First-principles data

Q: What does r2SCAN+rVV10 give for CsAgHfSe3 (P21/m)?
A: The Hf-site V_zz is -11.8 ×10²¹ V/m², the Hf quadrupolar asymmetry parameter η_Q is 0.51, the unsigned quadrupole coupling constant (QCC) of Hf is 958 MHz and the highest ν_NQR(Hf) is 200 MHz.

Task: estimate the r2SCAN+rVV10 result for MgCr2Te4 (Fd-3m).
Answer: Mg-site V_zz 0.00 ×10²¹ V/m², Cr-site V_zz -0.95 ×10²¹ V/m², Cr quadrupolar asymmetry parameter η_Q 0.00, unsigned quadrupole coupling constant (QCC) of Cr 3.45 MHz, highest ν_NQR(Cr) 1.73 MHz and Te-site V_zz 0.23 ×10²¹ V/m²

Task: estimate the r²SCAN result for TaCrB3 (Cmcm).
Answer: Ta-site V_zz 10.6 ×10²¹ V/m², Ta quadrupolar asymmetry parameter η_Q 0.58, unsigned quadrupole coupling constant (QCC) of Ta 814 MHz, highest ν_NQR(Ta) 168 MHz, Cr-site V_zz 2.37 ×10²¹ V/m² and Cr quadrupolar asymmetry parameter η_Q 0.90

Q: What does r²SCAN give for Ba2AuGa2 (C2/c)?
A: The Ba-site V_zz is 9.48 ×10²¹ V/m², the Ba quadrupolar asymmetry parameter η_Q is 0.95, the unsigned quadrupole coupling constant (QCC) of Ba is 54.1 MHz, the highest ν_NQR(Ba) is 30.8 MHz, the Ga-site V_zz is 4.19 ×10²¹ V/m² and the Ga quadrupolar asymmetry parameter η_Q is 0.83.

Q: What does r2SCAN+rVV10 give for RbKGeSe2S (C2/m)?
A: The Rb-site V_zz is 3.09 ×10²¹ V/m², the Rb quadrupolar asymmetry parameter η_Q is 0.38, the unsigned quadrupole coupling constant (QCC) of Rb is 9.99 MHz, the highest ν_NQR(Rb) is 5.11 MHz, the K-site V_zz is 0.86 ×10²¹ V/m² and the K quadrupolar asymmetry parameter η_Q is 0.06.

Q: What does r²SCAN give for Sc2Fe3Ru (P6_3/mmc)?
A: The Sc-site V_zz is 0.36 ×10²¹ V/m², the Sc quadrupolar asymmetry parameter η_Q is 0.00, the unsigned quadrupole coupling constant (QCC) of Sc is 1.90 MHz, the highest ν_NQR(Sc) is 0.408 MHz, the Fe-site V_zz is -4.92 ×10²¹ V/m² and the Fe quadrupolar asymmetry parameter η_Q is 0.21.

Task: estimate the r2SCAN+rVV10 result for C18H24N2O4 (P-1).
Answer: N-site V_zz -7.77 ×10²¹ V/m², N quadrupolar asymmetry parameter η_Q 0.20, unsigned quadrupole coupling constant (QCC) of N 3.84 MHz and highest ν_NQR(N) 3.07 MHz

Q: What does r2SCAN+rVV10 give for C5H8BrCuF2NO2 (P2_1/m)?
A: The N-site V_zz is -5.69 ×10²¹ V/m², the N quadrupolar asymmetry parameter η_Q is 0.12, the unsigned quadrupole coupling constant (QCC) of N is 2.81 MHz, the highest ν_NQR(N) is 2.19 MHz, the Cu-site V_zz is 21.3 ×10²¹ V/m² and the Cu quadrupolar asymmetry parameter η_Q is 0.51.

Q: What does r2SCAN+U+rVV10 give for Cs2NaNiCl6 (P-3m1)?
A: The Cs-site V_zz is 5.30 ×10²¹ V/m², the Cs quadrupolar asymmetry parameter η_Q is 0.00, the unsigned quadrupole coupling constant (QCC) of Cs is 0.440 MHz, the highest ν_NQR(Cs) is 0.094 MHz, the Na-site V_zz is -0.46 ×10²¹ V/m² and the Na quadrupolar asymmetry parameter η_Q is 0.00.

Task: estimate the r2SCAN+rVV10 result for C6H6N4Ni (Pbcn).
Answer: Ni-site V_zz -15.0 ×10²¹ V/m², Ni quadrupolar asymmetry parameter η_Q 0.02, unsigned quadrupole coupling constant (QCC) of Ni 58.7 MHz and highest ν_NQR(Ni) 29.4 MHz

Q: What does r2SCAN+rVV10 give for Cs2LiCmI6 (Fm-3m)?
A: The Cs-site V_zz is 0.00 ×10²¹ V/m², the Li-site V_zz is 0.00 ×10²¹ V/m², the electric field gradient V_zz at Cm is 0.00 ×10²¹ V/m², the I-site V_zz is 13.8 ×10²¹ V/m², the I quadrupolar asymmetry parameter η_Q is 0.00 and the unsigned quadrupole coupling constant (QCC) of I is 230 MHz.

Task: estimate the r2SCAN+rVV10 result for K2Y2ZrSe6 (C2/m).
Answer: Zr-site V_zz 0.75 ×10²¹ V/m², Zr quadrupolar asymmetry parameter η_Q 0.98, unsigned quadrupole coupling constant (QCC) of Zr 3.19 MHz and highest ν_NQR(Zr) 0.848 MHz

Q: What does r²SCAN give for CaLaNpO6 (P-31c)?
A: The Ca-site V_zz is 2.81 ×10²¹ V/m², the Ca quadrupolar asymmetry parameter η_Q is 0.00, the unsigned quadrupole coupling constant (QCC) of Ca is 2.77 MHz, the highest ν_NQR(Ca) is 0.595 MHz, the La-site V_zz is 5.17 ×10²¹ V/m² and the La quadrupolar asymmetry parameter η_Q is 0.00.

Task: estimate the r2SCAN+U result for MgCrSi2O6 (C2/c).
Answer: Mg-site V_zz -0.75 ×10²¹ V/m², Mg quadrupolar asymmetry parameter η_Q 0.22, unsigned quadrupole coupling constant (QCC) of Mg 3.60 MHz, highest ν_NQR(Mg) 1.07 MHz, Cr-site V_zz 4.73 ×10²¹ V/m² and Cr quadrupolar asymmetry parameter η_Q 0.85

Task: estimate the r²SCAN result for V2CrPtN (P4/mmm).
Answer: V-site V_zz -6.01 ×10²¹ V/m², V quadrupolar asymmetry parameter η_Q 0.07, unsigned quadrupole coupling constant (QCC) of V 7.56 MHz, highest ν_NQR(V) 1.62 MHz, Cr-site V_zz -3.98 ×10²¹ V/m² and Cr quadrupolar asymmetry parameter η_Q 0.00

Q: What does r²SCAN give for Ca4Tl3Sn (P4/mmm)?
A: The Sn-site V_zz is -4.74 ×10²¹ V/m² and the Sn quadrupolar asymmetry parameter η_Q is 0.00.